DFT results

aqueous-phase reaction SiH(GeH3)(SiH3)-SiH3 + OH⁻ (Si–Si cleavage, SiGe cluster model), 3 additional explicit water molecules, 1 M etchant, associative mechanism by ωB97M-V/SMD//B3LYP-D4 (remark: this method missed its lab check) => G_rel of the reactant complex (RC) at 25 °C, with the infinitely separated reactants set to zero 34.3 kJ/mol, ΔG of TS1 for Si-O bond formation at 25 °C with respect to the separate reactants 50.9 kJ/mol, relative Gibbs energy of intermediate 1 (adduct, 25 °C, separated reactants = 0) 23.2 kJ/mol, Gibbs free energy of TS2 (Si–Si bond cleavage) relative to the separated reactants at 25 °C 61.0 kJ/mol, G_rel of intermediate 2 after bond scission and attachment of a new group to the center (25 °C, reference: separated reactants) 43.9 kJ/mol, Gibbs free energy of the product complex relative to the separated reactants at 25 °C -57.2 kJ/mol